First-principles data

When a sheet of WMoS4 (-0.75% biaxial strain in its plane) is calculated with hybrid DFT (HSE06), the computed energy gap is 2.3 eV. We ran DFT (PBEsol) on MoPAs [Cm] (+1.6% uniaxial strain along [100]) and found that its computed energy gap is 0.0 eV. We ran DFT (PBE) on trigonal Cd3 Mg1 S6 Zn2 [P3m1, No. 156] (biaxially strained by +2% in the (0001) plane) and found that its computed energy gap is 1.4 eV. We ran DFT (r2SCAN) on monoclinic Bi1 O10 Ta1 V2 [Pm, No. 6] and found that its computed energy gap is 0.2 eV. We ran r²SCAN+rVV10 on InGa3Sb3As [P3m1] and found that its computed energy gap is 0.0 eV. When rhombohedral Al1 O6 Ru1 Sc2 [R3, No. 146] is calculated with DFT (PBE), the computed energy gap is 0.0 eV. We ran HSE06@PBE on monoclinic O4 Pb3 Zn1 [Cm, No. 8] (lattice fixed to that of Sn3ZnO4) and found that its computed energy gap is 1.7 eV. When trigonal Ge1 Si1 [P-3m1, No. 164] (+4.5% (0001) biaxial strain, out-of-plane dimension fixed) is calculated with DFT (PBE), the computed energy gap is 0.0 eV. When Si0.5Ge0.5 (alloy, amorphous) is measured, the optical gap is 1.45 eV (film, hydrogenated a-Si,Ge:H, about 50 at.% Ge, glow discharge, Tauc plot). When ReO3-type tungsten trioxide (under uniaxial strain of -4.5% in the [001] direction, other dimensions fixed) is calculated with HSE06@PBE, the computed energy gap is 2.1 eV. When unstrained WO3 (phase not stated) is measured, the band gap is 2.8 eV (orthorhombic). We ran DFT (PBE) on a sheet of CoCl2 (+2% uniaxial strain in its plane, at right angles to a shortest lattice vector, other dimensions held) and found that its computed energy gap is 0.4 eV. We ran DFT (PBEsol) on W3Ag [Cmmm] and found that its computed energy gap is 0.0 eV. When orthorhombic Mn1 Ni2 Pt1 [Pmmm, No. 47] is calculated with WC (remark: not the ground state), the computed energy gap is 0.0 eV.